Calculated properties

Cs-Zn-In-Bi compound Cs3Zn2InBi3 in Pmmn / r²SCAN+rVV10 / B_0: 20 GPa
TaSbO4 in P-1 / r²SCAN / B_0: 82 GPa
neodymium actinium copper oxide (Nd3AcCu4O12) in Im-3 / r²SCAN / B_0: 178 GPa
In2AlN3 in I-4m2 / r²SCAN+rVV10 / B_0: 164 GPa
MnAu3Sn4 in P3m1 / r²SCAN / B_0: 75 GPa
Cs3Al12O5N9 in P-42m / r²SCAN+rVV10 / B_0: 30 GPa
Al5Si18C20PN4 in Pm / r²SCAN / B_0: 221 GPa
GaIrO4 in Cmmm / r²SCAN / B_0: 236 GPa
Co-Ir-Pd compound Co4IrPd4 in P63/mmc / r²SCAN / B_0: 204 GPa
Ta-Nb-Re compound TaNb2Re3 in Cmmm / r²SCAN / B_0: 285 GPa
Pt-In compound Pt4In in P4/m / r²SCAN / B_0: 229 GPa
Cs8Zr4Ti10TaSiAsO35 in P1 / r²SCAN / B_0: 51 GPa
Ca3Cd2As2Se2 in R-3m / r²SCAN+rVV10 / B_0: 55 GPa
lead yttrium nitride (PbY7N7) in P4/mmm / r²SCAN / B_0: 131 GPa
Ho-Zr-Ir-Al compound Ho5Zr3Ir2Al2 in F-43m / r²SCAN / B_0: 87 GPa
IrPt4 in R-3m / r²SCAN / B_0: 290 GPa
Ge3Mo2O9 in P-1 / r²SCAN+U / B_0: 204 GPa
LiZnSnSbO6 in R3 / r²SCAN+rVV10 / B_0: 174 GPa
Li2MgPtTi2O8 in P43212 / r²SCAN / B_0: 117 GPa
Cs3TlNi2Te3S in P21 / r²SCAN / B_0: 18 GPa
GeO2 in I4/m / r²SCAN / B_0: 188 GPa [expt.: GeO2 (rutile, P42/mnm): bulk modulus 258 GPa (K' fixed at 7)]
Ba2InSb2F in P42/mcm / r²SCAN+rVV10 / B_0: 38 GPa
zinc indium titanium oxide (ZnIn2TiO6) in Pmmn / r²SCAN / B_0: 177 GPa
K12Zn6OTe11 in Cm / r²SCAN+rVV10 / B_0: 21 GPa
silver magnesium indium sulfide (AgMg2InS4) in I-42m / r²SCAN+rVV10 / B_0: 61 GPa
Nb-Sn compound NbSn3 in P42/mnm / GGA-PBEsol / B_0: 85 GPa
Y6Mg6N4Se7Br2F2 in C2/m / r²SCAN / B_0: 74 GPa
Ca-La-Co compound Ca3La2Co6 in R-3m / GGA-PBEsol / B_0: 54 GPa
K-Rh-Ga compound KRhGa2 in P4/nmm / r²SCAN+rVV10 / B_0: 20 GPa
rubidium silver palladium telluride (Rb2Ag2PdTe3) in P21/m / r²SCAN+rVV10 / B_0: 30 GPa
B-type Gd2Si2O7 / r²SCAN / B_0: 136 GPa
silver magnesium aluminum telluride (Ag3Mg7Al2Te12) in I-42m / r²SCAN / B_0: 40 GPa